Calculated properties

r2SCAN+D3(BJ)-ATM gives Ba2SrCl6 in P-62m, No. 189 an electron effective mass of 0.59 electron masses.

r2SCAN predicts that Sr2Ca2Zn2BiAs3 in Cm (remark: doubtful) has an electron effective mass of 0.14 electron masses.